DFT results

compound  space group  theory  result
BaSmCuSe2S  Cmcm  r²SCAN+rVV10  formation energy -1.91 eV/atom
triclinic C10H30N4NiO6  #2  r²SCAN+rVV10 shifted to the HSE06 gap  onset of direct absorption at 1 per μm 5.15 eV; theoretical onset above band gap 0.04 eV; onset of direct absorption at 10 per μm 6.95 eV; direct absorption at 589 nm 0.00 per μm; efficiency of an ideal solar cell 0.5 μm thick by direct absorption 0.0 %